DFT results

Calculations on I replacing C (I_C) in 4H-SiC (polytype 4H, h site of the C sublattice, defect charge +3) with HSE06 (remark: from a small supercell, whose images affect the defect strongly) yield an I-Si bond length (3 nearest Si atoms) of 2.37 Å, an I–Si bond-stretching force constant (3 nearest Si neighbours) of 11.7 eV/Å², a 4th shortest I–Si interatomic distance of 2.40 Å and an I–Si stretching force constant for the 4th nearest Si atom of 10.2 eV/Å².